DFT results

α-cristobalite SiO2(101) with 4.9 single silanols per nm², Cl atom (in Cl3H2HfO3Si; bonded to Hf; one of 3 alike) of the adsorbed product of the step Si-O-H* + HfCl4 → Si-O-HfCl3* + HCl (earlier: SiCl4 binds at O-H and loses Cl as HCl, then H2O replaces the grafted group's Cl with OH, releasing HCl (three times)), coverage 0.61 per nm² by PBEsol ΔSCF on r2SCAN+rVV10 geometries (remark: its lab check passed, but had no case like this; the product may have lower forms) → core-level Cl 2p3/2 binding energy (from the vacuum level of the adsorbate-free surface, calibrated to one measured line) 204.55 eV
Ru(0001), with a quarter layer of O in hcp hollows (2×2), Cl atom (bonded to Mo; one of 2 alike) of intact adsorbed MoCl5, coverage 0.99 per nm² by PBEsol ΔSCF on r2SCAN+rVV10 geometries (remark: its lab check passed, but had no case like this; at best metastable, as a reacted form is lower) → core-level Cl 2p3/2 binding energy (from the Fermi level, calibrated to one measured line) 197.27 eV
amorphous Al₂O₃ with a surface OH density of 7.2 nm⁻², Cl atom (bonded to Ge; Cl-Ge 2.13 Å; one of 3 alike) of intact adsorbed GeCl4, adsorbate coverage of 0.90 per nm² by PBEsol ΔSCF on r2SCAN+rVV10 geometries (remark: its lab check passed, but had no case like this; one small patch, and a learned potential made the glass; the surface is metastable, as it has a lower form; a bond of the surface opens) → core-level Cl 2p3/2 binding energy (from the vacuum level of the adsorbate-free surface, calibrated to one measured line) 204.47 eV
fluorine-passivated Si(111) surface with one F per outermost Si atom, Cl atom (in Cl3Hf; bonded to Hf; one of 3 alike) of reacted HfCl4 (split into Cl3FHf (with F from the slab, on F) and Cl (on Si)), adsorbate coverage of 0.87 per nm² by r2SCAN ΔSCF on r2SCAN+rVV10 geometries (remark: its lab check passed, but had no case like this; an idealized termination; other products may be lower) → core-level Cl 2p3/2 binding energy (from the vacuum level of the adsorbate-free surface, calibrated to one measured line) 205.14 eV